[r²SCAN+rVV10 shifted to the HSE06 gap] MoO(AsF6)F3 in P21/c: static refractive index n(0) = 1.58, optical permittivity ε_opt = 2.51, n(589 nm) = 1.60, long-wavelength birefringence = 0.057, birefringence at a wavelength of 589 nm = 0.060, Abbe number = 48
[r²SCAN+rVV10] TeSe in Fddd: average atomic basin volume of tellurium from Bader analysis = 40.7 Å^3, average atomic basin volume of selenium from Bader analysis = 36.5 Å^3
[r²SCAN] Sc4RuPt2 in R-3m: real part of the dielectric constant at a wavelength of 633 nm = -3.9, imaginary part of the dielectric function at 633 nm = 15
[r²SCAN] half-Heusler YNiBi in F-43m: elastic tensor component C11 = 181 GPa, elastic tensor component C12 = 40.8 GPa, elastic tensor component C44 = 46.1 GPa
[r²SCAN] FeCo in P4mm: reflectance at 450 nm = 50 %, reflectance at 550 nm = 50 %, reflectance at 633 nm = 54 %, reflectance at 650 nm = 55 %
[r²SCAN] Y3Rh4In in R-3m: λ at the reflectance dip = 420 nm, R at the reflectance dip = 37 %
[r²SCAN] EuAuIn in Pnma: magnitude of the In quadrupole coupling constant = 153 MHz, highest nuclear quadrupole resonance frequency of indium = 24.7 MHz
[r²SCAN] Ti3Ga2Al in Cmmm: Im ε_inter at ħω = 3 eV = 13, Im ε_inter at ħω = 5 eV = 13
[r²SCAN] Mg2Pd2Pt4B in I4/mmm: per-atom electron population of the occupied Pd(4d) states = 9.4, Pd 4d-band center vs. EF (occupied states) = -2.80 eV, per-atom electron population of the occupied Pt(5d) states = 9.1, Pt 5d-band center vs. EF (occupied states) = -3.13 eV, per-atom electron population of the occupied B(2p) states = 2.5, B 2p-band center vs. EF (occupied states) = -5.36 eV
[r²SCAN] Ga in C2/m: per-atom electron population of the occupied Ga(4s) states = 1.1, Ga 4s-band center vs. EF (occupied states) = -5.67 eV, per-atom electron population of the occupied Ga(4p) states = 1.8, Ga 4p-band center vs. EF (occupied states) = -4.15 eV
[r²SCAN] BaNi2S3 in P41212: conduction-band effective mass parallel to the ab plane = 1.7 m₀, c-axis electron effective mass = 0.84 m₀
[r²SCAN] ScPd6In in P4/mmm: per-atom electron population of the occupied Sc(3d) states = 1.7, Sc 3d-band center vs. EF (occupied states) = -2.42 eV, per-atom electron population of the occupied Pd(4d) states = 9.3, Pd 4d-band center vs. EF (occupied states) = -2.57 eV, per-atom electron population of the occupied In(5s) states = 1.2, In 5s-band center vs. EF (occupied states) = -5.53 eV
[r²SCAN+rVV10] TlHgRuCl6 in C2: V/N = 26.6 Å3/atom
[r²SCAN] LaCoNi2Ga4 in R-3m: elastic tensor component C11 = 209 GPa, elastic tensor component C12 = 76.5 GPa, elastic tensor component C13 = 63.5 GPa, elastic tensor component C33 = 159 GPa, elastic tensor component C44 = 59.2 GPa, elastic tensor component C14 = -34.2 GPa
[r²SCAN+rVV10 shifted to the HSE06 gap] Al2SnBr8 in C2/m: refractive index n along [010] at λ = 589 nm = 1.91, index of refraction at 589 nm for light polarized 30° from the c-axis = 1.99, n(589 nm) at 23° from the a axis = 2.02
[r²SCAN+rVV10 shifted to the HSE06 gap] C38H30Ge2O2Pt in P-1: computed absorption onset energy minus bandgap = 0.92 eV, energy at which direct absorption first reaches 10 per micrometre = 4.21 eV, absorption coefficient at 589 nm from direct transitions = 0.00 per μm, theoretical maximum power conversion efficiency of a 0.5 μm thick solar cell from direct absorption = 2.1 %